According to PBEsol, the (100) tetragonal KNaMoO2F4 surface (space group No. 129) (9.0-Å-thick slab) has an ionization energy of 6.8 eV.
According to HSE12s, a sheet of P2S3 (space group Pmn21) (2 layers) has an ionization energy of 6.8 eV.
According to LDA, the (100) tetragonal BeCu2Br4 surface (space group No. 121) (14.0-Å-thick slab) has an ionization energy of 5.9 eV.
At the PBEsol level, a two-dimensional structure of RhTeBr shows an ionization energy of 5.3 eV.
According to PBEsol, the (100) orthorhombic LaSeCl surface (space group No. 62) (18.8-Å-thick slab) has an ionization energy of 5.7 eV.
According to PBEsol, the (11-20) rhombohedral Hg2Zn3SeTe4 surface (space group No. 160) (8.7-Å-thick slab) has an ionization energy of 5.2 eV.
At the r2SCAN level, the (010) monoclinic ordered Bi2S2.5Se0.5 surface (space group No. 12) (4.0-Å-thick slab) shows an ionization energy of 5.7 eV.
According to HSE06, the (100) orthorhombic CdHgOSe surface (space group No. 29) (6.7-Å-thick slab) has an ionization energy of 5.9 eV.
At the r2SCAN+D3(BJ)-ATM level, the (110) surface of VNbO4 (space group C2/m) (3.7 Å film) shows an ionization energy of 5.1 eV.
At the HSE06 level, the (100) tetragonal SrB2C2 surface (space group No. 127) (5.4-Å-thick slab) shows an ionization energy of 4.6 eV.
According to PBEsol+D3, the (110) tetragonal NaAgC2 surface (space group No. 123) (10.5-Å-thick slab) has an ionization energy of 5.5 eV.
According to PBEsol, the (110) tetragonal Al2CS surface (space group No. 122) (5.3-Å-thick slab) has an ionization energy of 5.2 eV.
According to HSE06+D3, a two-dimensional structure of monoclinic BiRhBr6 (space group No. 5) (3-layer-thick film) has an ionization energy of 7.1 eV.
At the TM level, the (010) orthorhombic TmSeO3Cl surface (space group No. 62) (6.9-Å-thick slab) shows an ionization energy of 7.1 eV.
At the HSE12s level, the (010) monoclinic CsZnAs surface (space group No. 12) (8.3-Å-thick slab) shows an ionization energy of 2.8 eV.
At the MS1 level, the (010) monoclinic SnTiO3 surface (space group No. 11) (5.6-Å-thick slab) shows an ionization energy of 5.5 eV.